r²SCAN predicts that an In atom (bonded to 6 O; to 5 O without the defect; 2.96 Å from the defect) at an O vacancy holding two H (charge +2; as one H on metal and a hydroxyl; the missing O was bonded to 2 In and 2 Zn; nearest metals Zn at 2.2 Å, In at 2.2 Å, Zn at 2.3 Å, In at 2.6 Å and In at 2.9 Å) in non-crystalline In-Zn oxide of metal composition In:Zn = 2:1 (remark: not checked against measurements; a learned potential made the glass; includes a lasting rearrangement of the glass; without the cell's charged background, about 0.2 eV higher per unit of positive charge; with the core hole its sign may differ) has an In 1s binding energy shift without final-state effects, relative to the In average in the defect-free film of 0.38 eV and a ΔEB(In 1s, initial state) with respect to the same site in the defect-free cell of 0.11 eV.
r²SCAN gives an In atom (bonded to 5 O; 2.99 Å from the defect) at interstitial H (charge +1; as a hydroxyl; nearest metals Ga at 2.4 Å, Ga at 2.4 Å, Ga at 2.4 Å, In at 2.8 Å and In at 2.9 Å) in non-crystalline In-Ga oxide of metal composition In:Ga = 2:1 (remark: not checked against measurements; a learned potential made the glass; without the cell's charged background, about 0.2 eV higher per unit of positive charge; with the core hole its sign may differ) an In 1s binding energy shift without final-state effects, relative to the In average in the defect-free film of 0.28 eV and a ΔEB(In 1s, initial state) with respect to the same site in the defect-free cell of 0.27 eV.
r²SCAN predicts that an In atom (bonded to 6 O and 1 H; to 6 O without the defect; 2.07 Å from the defect) at an O vacancy holding two H (charge 0; as two H on metals; the missing O was bonded to 2 In and 2 Zn; nearest metals Zn at 2.0 Å, In at 2.1 Å, Zn at 2.5 Å, In at 2.7 Å and In at 3.4 Å) in amorphous In-Zn oxide (In:Zn = 1:1) (remark: not checked against measurements; a learned potential made the glass; the structure isn't a minimum in HSE06; with the core hole its sign may differ) has an In 1s binding energy shift without final-state effects, relative to the In average in the defect-free film of -0.04 eV and a ΔEB(In 1s, initial state) with respect to the same site in the defect-free cell of -0.02 eV.
r²SCAN gives an In atom (bonded to 5 O; 3.58 Å from the defect) at an O vacancy holding one H (charge -1; as H on metal; the missing O was bonded to 2 In and 2 Zn; nearest metals In at 1.9 Å, Zn at 2.1 Å, Zn at 2.1 Å, In at 2.2 Å and Zn at 3.5 Å) in amorphous In-Zn oxide (In:Zn = 1:2) (remark: not checked against measurements; a learned potential made the glass; it may ionize in a larger cell; metals trap two of the electrons, and in HSE06 such forms are almost never as stable as charge +1; without the cell's charged background, about 0.2 eV higher per unit of positive charge; with the core hole its sign may differ) an In 1s binding energy shift without final-state effects, relative to the In average in the defect-free film of 0.31 eV and a ΔEB(In 1s, initial state) with respect to the same site in the defect-free cell of 0.06 eV.
r²SCAN predicts that an In atom (bonded to 5 O and 1 H; to 6 O without the defect; 2.10 Å from the defect) at interstitial H (charge -1; as H on metal; nearest metals Ga at 1.7 Å, In at 2.1 Å, In at 2.1 Å, In at 2.9 Å and Ga at 3.2 Å) in amorphous In-Ga-Zn-O (In:Ga:Zn = 3:2:1) (remark: not checked against measurements; a learned potential made the glass; usually not the lowest form at this charge; without the cell's charged background, about 0.2 eV higher per unit of positive charge; with the core hole its sign may differ) has an In 1s binding energy shift without final-state effects, relative to the In average in the defect-free film of 0.35 eV and a ΔEB(In 1s, initial state) with respect to the same site in the defect-free cell of 0.26 eV.